Within LDA (VWN), CrPdAgAu (space group Pmmm) (remark: doubtful: it includes the strain energy of another functional's geometry) is found to have an energy of mixing from CrPdAu2 and CrPdAg2 in the P4/mmm structure of -17.94 meV/atom.